Crystal & Space group & Case & Functional & Remark & Result \\
\hline
CaCd2ZnS4 & R3m & on the lattice of CaCd2ZnSe4 & r2SCAN & without LO-TO splitting & maximum zone-center phonon frequency (no LO-TO splitting) 293 cm^-1 \\
triclinic Cu2SrSiS3Se & P1 & ε_biax = +1.6% in the (001) plane & PBEsol & - & ΔE vs. the undeformed cell 4.477 meV/atom; mean biaxial stress (tension positive) 1.966 GPa \\